Relaxed structures from a DFT study of Si2H6 adsorbed on a free monolayer of WSe2

They can include metastable forms and reference structures, such as a clean host or a free molecule. Learned potentials proposed many of the starting structures, and made any amorphous part.

A slab (H6Se32Si2W16), relaxed in r2SCAN+rVV10 with the first atom held:
56
Lattice="13.1999 0 0 -6.5999 11.4314 0 0 0 24" pbc="T T F"
Se 1.65 0.953 5
Se 4.949 0.952 5.001
Se 8.249 0.953 5
Se 11.549 0.953 5
Se -0.001 3.811 5.001
Se 3.299 3.81 5.001
Se 6.599 3.81 5
Se 9.9 3.811 5.001
Se -1.651 6.668 5.005
Se 1.649 6.668 5
Se 4.95 6.668 4.999
Se 8.25 6.668 5
Se -3.3 9.525 5.001
Se -0.001 9.526 5
Se 3.3 9.526 4.999
Se 6.599 9.526 4.999
W 0 1.905 6.664
W 3.299 1.905 6.665
W 6.6 1.905 6.665
W 9.899 1.905 6.664
W -1.651 4.76 6.668
W 1.649 4.763 6.666
W 4.949 4.763 6.665
W 8.249 4.763 6.664
W -3.303 7.622 6.667
W 0.002 7.622 6.666
W 3.3 7.621 6.663
W 6.599 7.621 6.664
W -4.951 10.479 6.664
W -1.65 10.478 6.665
W 1.65 10.479 6.663
W 4.95 10.479 6.664
Se 1.649 0.952 8.329
Se 4.95 0.952 8.33
Se 8.25 0.952 8.329
Se 11.549 0.952 8.329
Se 0.001 3.807 8.331
Se 3.299 3.811 8.33
Se 6.599 3.81 8.329
Se 9.897 3.809 8.33
Se -1.65 6.669 8.328
Se 1.652 6.669 8.329
Se 4.949 6.669 8.329
Se 8.247 6.667 8.33
Se -3.302 9.529 8.329
Se 0.002 9.527 8.329
Se 3.3 9.526 8.328
Se 6.599 9.526 8.329
H -1.839 4.633 11.112
H -3.53 7.576 11.107
H 0.245 5.842 11.196
H -1.45 8.785 11.239
Si -1.079 5.675 11.851
Si -2.258 7.705 11.864
H -0.855 5.192 13.238
H -2.584 8.113 13.255

A slab (H6Se32Si2W16), relaxed in r2SCAN+rVV10 with the first atom held:
56
Lattice="13.1999 0 0 -6.5999 11.4314 0 0 0 24" pbc="T T F"
Se 1.65 0.953 5
Se 4.951 0.953 5
Se 8.251 0.952 5.002
Se 11.55 0.952 5.002
Se 0 3.809 5.002
Se 3.301 3.81 5.001
Se 6.601 3.811 5.002
Se 9.901 3.81 5.003
Se -1.649 6.668 5.002
Se 1.65 6.668 5.001
Se 4.951 6.668 5.002
Se 8.251 6.668 5.002
Se -3.299 9.525 5
Se 0.001 9.525 5.001
Se 3.3 9.526 5.003
Se 6.6 9.525 5
W 0 1.904 6.667
W 3.3 1.905 6.665
W 6.6 1.905 6.665
W 9.901 1.904 6.667
W -1.649 4.762 6.667
W 1.65 4.762 6.665
W 4.95 4.763 6.666
W 8.25 4.763 6.667
W -3.299 7.621 6.666
W 0.001 7.621 6.667
W 3.3 7.619 6.666
W 6.601 7.621 6.666
W -4.948 10.479 6.663
W -1.65 10.479 6.664
W 1.649 10.479 6.667
W 4.952 10.478 6.666
Se 1.651 0.951 8.33
Se 4.95 0.952 8.33
Se 8.25 0.954 8.331
Se 11.55 0.951 8.333
Se 0.001 3.809 8.331
Se 3.3 3.81 8.33
Se 6.6 3.81 8.331
Se 9.901 3.81 8.332
Se -1.649 6.668 8.332
Se 1.651 6.665 8.33
Se 4.95 6.668 8.332
Se 8.251 6.668 8.331
Se -3.299 9.527 8.329
Se -0.002 9.527 8.331
Se 3.3 9.525 8.327
Se 6.604 9.527 8.328
H 5.129 8.959 11.066
H 1.847 10.706 11.098
H 1.547 8.313 11.18
Si 2.095 9.485 11.909
Si 4.377 9.197 12.324
H 4.935 10.404 12.986
H 4.58 8.029 13.22
H 1.369 9.621 13.198

A slab (H6Se32Si2W16), relaxed in r2SCAN+rVV10 with the first atom held:
56
Lattice="13.1999 0 0 -6.5999 11.4314 0 0 0 24" pbc="T T F"
Se 1.65 0.953 5
Se 4.95 0.953 5.002
Se 8.25 0.953 5.002
Se 11.55 0.953 5.001
Se -0.001 3.811 5
Se 3.3 3.812 5
Se 6.599 3.811 5.002
Se 9.899 3.812 5.001
Se -1.651 6.669 5
Se 1.651 6.67 4.999
Se 4.95 6.669 5.003
Se 8.249 6.669 5.002
Se -3.301 9.527 5.002
Se 0 9.527 5.001
Se 3.3 9.527 5.003
Se 6.599 9.527 5.003
W 0 1.906 6.665
W 3.299 1.907 6.665
W 6.601 1.906 6.666
W 9.901 1.907 6.664
W -1.651 4.764 6.665
W 1.649 4.765 6.663
W 4.95 4.763 6.667
W 8.25 4.764 6.666
W -3.3 7.622 6.666
W 0 7.621 6.664
W 3.299 7.622 6.667
W 6.6 7.621 6.668
W -4.95 10.48 6.667
W -1.65 10.478 6.666
W 1.649 10.48 6.667
W 4.95 10.48 6.667
Se 1.651 0.954 8.332
Se 4.949 0.953 8.327
Se 8.252 0.955 8.33
Se 11.55 0.954 8.33
Se 0 3.812 8.329
Se 3.296 3.813 8.328
Se 6.601 3.811 8.333
Se 9.9 3.811 8.33
Se -1.65 6.669 8.329
Se 1.649 6.668 8.329
Se 4.949 6.669 8.332
Se 8.25 6.669 8.332
Se -3.301 9.526 8.332
Se -0.001 9.523 8.33
Se 3.299 9.527 8.332
Se 6.6 9.527 8.332
H 4.602 2.934 11.022
H 0.283 11.369 11.034
H -2.03 10.768 11.359
Si 5.716 0.082 11.941
Si 5.187 2.339 12.251
H 6.411 3.102 12.606
H -0.535 10.903 13.251
H 4.203 2.481 13.355

A slab (H6Se32Si2W16), relaxed in r2SCAN+rVV10 with the first atom held:
56
Lattice="13.1999 0 0 -6.5999 11.4314 0 0 0 24" pbc="T T F"
Se 1.65 0.953 5
Se 4.952 0.954 4.999
Se 8.251 0.953 5.003
Se 11.551 0.954 5.002
Se 0.001 3.811 5.003
Se 3.301 3.812 5.001
Se 6.601 3.811 5.003
Se 9.901 3.811 5.004
Se -1.649 6.668 5.002
Se 1.651 6.668 5.003
Se 4.951 6.668 5.002
Se 8.251 6.668 5.002
Se -3.3 9.525 5
Se 0.002 9.527 5
Se 3.301 9.527 5.002
Se 6.601 9.526 5
W 0.001 1.906 6.667
W 3.301 1.905 6.663
W 6.601 1.905 6.667
W 9.901 1.905 6.668
W -1.649 4.764 6.668
W 1.651 4.762 6.667
W 4.95 4.763 6.668
W 8.251 4.763 6.668
W -3.299 7.621 6.666
W 0 7.622 6.666
W 3.302 7.622 6.667
W 6.602 7.622 6.665
W -4.949 10.479 6.665
W -1.65 10.48 6.663
W 1.651 10.479 6.667
W 4.952 10.479 6.665
Se 1.652 0.953 8.329
Se 4.95 0.952 8.329
Se 8.25 0.952 8.332
Se 11.552 0.952 8.332
Se 0.001 3.81 8.333
Se 3.301 3.806 8.33
Se 6.6 3.811 8.332
Se 9.901 3.811 8.332
Se -1.649 6.669 8.333
Se 1.65 6.67 8.328
Se 4.953 6.67 8.331
Se 8.251 6.67 8.331
Se -3.299 9.527 8.329
Se -0.003 9.528 8.328
Se 3.303 9.528 8.331
Se 6.601 9.527 8.33
H 3.441 5.542 11.004
H 1.433 8.819 11.02
H 1.103 5.322 11.553
Si 2.392 5.925 11.983
Si 2.216 8.253 12.148
H 3.566 8.873 12.143
H 2.763 5.362 13.307
H 1.534 8.613 13.418
